Calculated properties

titanium(IV) selenide (space group No. 166)
functional: TPSS
remark: doubtful: it includes the strain energy of another functional's geometry
formation energy from the elements: -1.17 eV per atom

AlBr6Sb (space group No. 12)
functional: r2SCAN+D3(BJ)
formation energy from the elements: -1.17 eV per atom

CIn2Zr2 (space group No. 166)
functional: HSE06 hybrid DFT
remark: doubtful: it includes the strain energy of another functional's geometry
formation energy from the elements: -0.66 eV per atom

B2 TaRu (space group Pm-3m)
functional: RPA@r2SCAN
formation energy from the elements: -0.30 eV per atom

Al6Cu3Rh (space group No. 156)
functional: LAK
remark: doubtful: the cell isn't fully relaxed
formation energy from the elements: -0.39 eV per atom

NbPd12Sb2Zr (space group No. 139)
functional: MS-PBEl
remark: doubtful: it includes the strain energy of another functional's geometry
formation energy from the elements: -0.53 eV per atom

BiCoInNi3 (space group No. 187)
functional: OFR2
remark: doubtful: it includes the strain energy of another functional's geometry
formation energy from the elements: 0.18 eV per atom

Ge2H12Al2N2 (space group P21/c)
functional: vdW-DF3-opt1
remark: doubtful: it includes the strain energy of another functional's geometry
formation energy from the elements: -0.14 eV per atom